formula & system & method & remark & result \\
\hline
amorphous InGaZnO₄ with a low mass density of 5.53 g cm⁻³ & Ga atom (with a share of the trapped electrons; neighbours O at 1.86, 1.87 and 1.89 Å; nearest metal Zn at 2.50 Å; 1.62 Å from the defect) at an O vacancy (charge 0; the missing O was bonded to 2 In, 1 Ga and 1 Zn; nearest metals Zn at 1.5 Å, Ga at 1.6 Å, In at 2.3 Å, In at 2.6 Å and Zn at 3.8 Å) & LAK on r2SCAN geometries & such values missed their lab check; a learned potential made the glass; the sign means little, as η is near 1 & NQCC C_Q for Ga-71 -4.1 MHz; electric field gradient asymmetry parameter 0.75 \\
amorphous Ga₂O₃ & Ga atom (bonded to 4 O; 2.77 Å from the defect) at interstitial H (charge +1; as a hydroxyl; nearest metals Ga at 2.5 Å, Ga at 2.7 Å, Ga at 2.8 Å, Ga at 2.8 Å and Ga at 2.8 Å) & r²SCAN & such values missed their lab check; a learned potential made the glass & NQCC C_Q for Ga-71 25.5 MHz; electric field gradient asymmetry parameter 0.49 \\
non-crystalline In-Ga oxide of metal composition In:Ga = 1:2 & Ga atom (neighbours O at 1.84, 1.93, 1.94, 1.97 and 1.99 Å; nearest metal Ga at 3.02 Å; 2.48 Å from the defect) at interstitial H (charge +1; as a hydroxyl; nearest metals Ga at 2.5 Å, Ga at 2.5 Å, Ga at 2.7 Å, Ga at 3.3 Å and Ga at 3.5 Å) & r²SCAN & such values missed their lab check; a learned potential made the glass; the sign means little, as η is near 1 & NQCC C_Q for Ga-71 -11.2 MHz; electric field gradient asymmetry parameter 0.94 \\
non-crystalline In-Ga oxide of metal composition In:Ga = 1:1 & Ga atom (bonded to 4 O; 3.56 Å from the defect) at interstitial H (charge -1; as a hydroxyl; nearest metals In at 2.7 Å, In at 2.7 Å, Ga at 2.9 Å, In at 3.0 Å and In at 3.0 Å) & HSE06 on r2SCAN geometries & such values missed their lab check; a learned potential made the glass; metals trap two of the electrons, and in HSE06 such forms are almost never as stable as charge +1 & NQCC C_Q for Ga-71 -16.0 MHz \\
non-crystalline Ga-Zn oxide of metal composition Ga:Zn = 5:1 & Ga atom (bonded to 4 O; 3.52 Å from the defect) at an O vacancy holding one H (charge +1; as H on metal; the missing O was bonded to 3 Ga; nearest metals Ga at 1.8 Å, Ga at 2.2 Å, Ga at 2.4 Å, Ga at 3.3 Å and Ga at 3.5 Å) & r²SCAN & such values missed their lab check; a learned potential made the glass & NQCC C_Q for Ga-71 12.0 MHz; electric field gradient asymmetry parameter 0.42 \\
amorphous indium gallium zinc oxide with an atomic ratio of In:Ga:Zn = 2:1:1 & Ga atom (bonded to 4 O at 1.81 to 1.92 Å) (the lower in coupling of 2 such), defect-free, quenched sample 5 & LAK on r2SCAN geometries & such values missed their lab check; a learned potential made the glass & NQCC C_Q for Ga-71 -18.5 MHz \\
amorphous indium gallium zinc oxide with an atomic ratio of In:Ga:Zn = 1:3:2 & Ga atom (bonded to 4 O; 3.13 Å from the defect) at interstitial H (charge -1; as a hydroxyl; nearest metals Zn at 2.4 Å, Zn at 2.5 Å, Zn at 2.8 Å, In at 2.9 Å and Ga at 2.9 Å) & LAK on r2SCAN geometries & such values missed their lab check; a learned potential made the glass; metals trap two of the electrons, and in HSE06 such forms are almost never as stable as charge +1 & NQCC C_Q for Ga-71 -12.3 MHz \\
amorphous In-Ga-Zn oxide (In:Ga:Zn = 1:4:1) & Ga atom (bonded to 5 O; 3.67 Å from the defect) at an O vacancy (charge 0; the missing O was bonded to 1 In and 2 Ga; nearest metals Ga at 1.3 Å, Ga at 1.7 Å, In at 2.5 Å, Ga at 3.1 Å and Ga at 3.4 Å) & LAK on r2SCAN geometries & such values missed their lab check; a learned potential made the glass & NQCC C_Q for Ga-71 -17.6 MHz \\
amorphous indium gallium zinc oxide with an atomic ratio of In:Ga:Zn = 1:3:6 & Ga atom (bonded to 4 O at 1.81 to 1.91 Å), defect-free, quenched sample 1 & HSE06 on r2SCAN geometries & such values missed their lab check; a learned potential made the glass & NQCC C_Q for Ga-71 -16.7 MHz \\
non-crystalline Ga-Zn oxide of metal composition Ga:Zn = 1:1 & Ga atom (bonded to 4 O; 2.67 Å from the defect) at an O vacancy (charge 0; the missing O was bonded to 2 Ga and 1 Zn; nearest metals Zn at 1.6 Å, Ga at 1.6 Å, Ga at 2.7 Å, Zn at 3.7 Å and Ga at 3.7 Å) & HSE06 on r2SCAN geometries & such values missed their lab check; a learned potential made the glass & NQCC C_Q for Ga-71 -21.8 MHz \\
amorphous indium gallium zinc oxide with an atomic ratio of In:Ga:Zn = 1:1:2 & Ga atom (neighbours O at 1.83, 1.84 and 1.92 Å; H at 1.60 Å; nearest metal Ga at 2.97 Å; 1.6 Å from the defect) at an O vacancy holding one H (charge +1; as H on metal; the missing O was bonded to 1 In, 1 Ga and 1 Zn; nearest metals Ga at 1.6 Å, In at 2.1 Å, Zn at 2.4 Å, Zn at 3.2 Å and Zn at 3.3 Å) & r²SCAN & such values missed their lab check; a learned potential made the glass & NQCC C_Q for Ga-71 18.2 MHz; electric field gradient asymmetry parameter 0.58 \\
amorphous In-Ga-Zn oxide (In:Ga:Zn = 1:1:4) & Ga atom (bonded to 4 O; 3.32 Å from the defect) at interstitial H (charge -1; as H on metal; nearest metals Zn at 1.7 Å, In at 1.8 Å, Zn at 2.6 Å, Ga at 3.2 Å and Zn at 3.2 Å) & LAK on r2SCAN geometries & such values missed their lab check; a learned potential made the glass; usually not the lowest form at this charge; the sign means little, as η is near 1 & NQCC C_Q for Ga-71 -13.8 MHz \\
amorphous indium gallium zinc oxide with an atomic ratio of In:Ga:Zn = 4:1:1 & Ga atom (bonded to 6 O; 2.44 Å from the defect) at interstitial H (charge +1; as a hydroxyl; nearest metals Ga at 2.4 Å, In at 2.6 Å, In at 2.6 Å, In at 2.9 Å and Ga at 3.2 Å) & HSE06 on r2SCAN geometries & such values missed their lab check; a learned potential made the glass & NQCC C_Q for Ga-71 5.3 MHz \\
non-crystalline Ga-Zn oxide of metal composition Ga:Zn = 2:1 & Ga atom (bonded to 4 O; 3.69 Å from the defect) at an O vacancy holding one H (charge +1; as H on metal; the missing O was bonded to 3 Ga; nearest metals Ga at 1.8 Å, Ga at 2.0 Å, Ga at 2.3 Å, Ga at 3.3 Å and Zn at 3.4 Å) & r²SCAN & such values missed their lab check; a learned potential made the glass & NQCC C_Q for Ga-71 -10.6 MHz; electric field gradient asymmetry parameter 0.54 \\
amorphous In-Ga oxide (In:Ga = 3:1) & Ga atom (bonded to 4 O at 1.84 to 1.87 Å), defect-free, quenched sample 3 & HSE06 on r2SCAN geometries & such values missed their lab check; a learned potential made the glass & NQCC C_Q for Ga-71 11.6 MHz \\
amorphous indium gallium zinc oxide with an atomic ratio of In:Ga:Zn = 3:1:2 & Ga atom (bonded to 4 O; 3.13 Å from the defect) at an O vacancy holding one H (charge +1; as H on metal; the missing O was bonded to 2 In and 2 Zn; nearest metals Zn at 1.8 Å, In at 2.1 Å, In at 2.5 Å, Zn at 2.6 Å and In at 3.1 Å) & LAK on r2SCAN geometries & such values missed their lab check; a learned potential made the glass; the sign means little, as η is near 1 & NQCC C_Q for Ga-71 15.0 MHz \\
amorphous indium gallium zinc oxide with an atomic ratio of In:Ga:Zn = 5:1:3 & Ga atom (bonded to 4 O; 2.93 Å from the defect) at an O vacancy (charge +2; the missing O was bonded to 1 In, 1 Ga and 2 Zn; nearest metals Zn at 2.0 Å, Zn at 2.3 Å, In at 2.6 Å, Ga at 2.9 Å and Ga at 3.2 Å) & LAK on r2SCAN geometries & such values missed their lab check; a learned potential made the glass; includes a lasting rearrangement of the glass & NQCC C_Q for Ga-71 18.0 MHz \\
amorphous In-Ga oxide (In:Ga = 1:5) & Ga atom (neighbours O at 1.88, 1.90, 1.98 and 2.01 Å; H at 1.67 Å; nearest metal Ga at 2.95 Å; 1.67 Å from the defect) at an O vacancy holding one H (charge -1; as H on metal; the missing O was bonded to 1 In and 3 Ga; nearest metals Ga at 1.5 Å, Ga at 2.1 Å, Ga at 2.1 Å, In at 2.3 Å and In at 3.5 Å) & r²SCAN & such values missed their lab check; a learned potential made the glass; metals trap two of the electrons, and in HSE06 such forms are almost never as stable as charge +1 & NQCC C_Q for Ga-71 17.0 MHz; electric field gradient asymmetry parameter 0.22 \\